* Ni8Ti in I4/mmm: SevenNet-0 (machine-learned potential) bulk modulus B 201 GPa
* Ni2PTe2 in P6_3/mmc, two-dimensional crystal, 1 layer: r²SCAN+D3(BJ) average nearest-neighbor distance 2.423 angstrom, vertical height h between the lowest and highest atoms 5.263 angstrom, cell parameter a 3.565 angstrom
* CoIr2Ru in I-4m2, Pt substituting for Ru, 12.5% Pt: r²SCAN+rVV10 degree of spin polarisation around E_F -6.20 %, total spin magnetic moment of the cell 20.47 μB, largest atomic spin magnetic moment 1.971 μB
* Cd5MgTe7Zn in R3m, neutral vacant Te site (site 6 of 7), 42-atom cell: r²SCAN calculated max. energy gap near E_F 1.265 eV, calculated E_LUMO − E_HOMO 1.265 eV
* Mn2Ga2Ge in P-3m1, (10-10) surface, 7.1 Å film: GGA-PBEsol specific surface energy 1.73 J m-2
* MoO4Zr (100) in Cmmm, 6.7 Å film: PBEsol+SOC total magnetic moment per atom 0.33 μ_B/atom
* B2InNb4P (11-20) in P-6m2, 6.5 Å film: HSE calculated E_gap 0.00 eV
* InB3N4 in P3m1: MACE-MPA-0 (machine-learned potential) (remark: doubtful: it relaxed to a cell whose proportions differ from the given one's by over 8%) arithmetic mean of the Voigt and Reuss shear moduli 115.2 GPa, Young's modulus (Voigt–Reuss–Hill average) 293.8 GPa, C11 488.8 GPa, C12 109.6 GPa, C13 131.7 GPa, C33 283.6 GPa
* As4In6NP in C2, neutral vacant In site (site 2 of 3), 36-atom cell: HSE calculated E_LUMO − E_HOMO 0.000 eV
* CuAl2-type FeSn2, Rh substituting for Sn, 1 in 16: PBEsol+DMFT (remark: not the ground state) largest paramagnetic-state d-shell local moment at long times 1.267 μB, max. instantaneous d moment 2.038 μB
* GePt12Si3 in Cm: MS-PBEl (remark: doubtful: it includes the strain energy of another functional's geometry) ΔE_mix vs. C2/m Pt3Si and C2/m Pt3Ge 2.807 meV/atom
* GeKTe3 (001) in P-1, 13.0 Å film: GGA-PBEsol ionisation energy 3.75 eV
* Hf3InTi in Cmcm: HSE DOS near E_F (about ±0.4 eV) 0.700 states/eV per atom, arithmetic mean of the Voigt and Reuss shear moduli 53.17 GPa, Young's modulus (Voigt–Reuss–Hill average) 137.0 GPa, polycrystalline Poisson's ratio ν (Hill average) 0.288
* MoSiV2 in P4_2/mmc, Hf substituting for vanadium, 1 in 16: DFT-LDA (remark: doubtful: it includes the strain energy of another functional's geometry) energy of substitution 0.87 eV
* CsO3 (010) in P2_1/c, 9.0 Å film: r²SCAN (remark: doubtful: it includes the strain energy of another functional's geometry) specific surface energy 0.12 J m-2
* NiRu7 in P-6m2: GGA-PBEsol formation enthalpy 0.06 eV per atom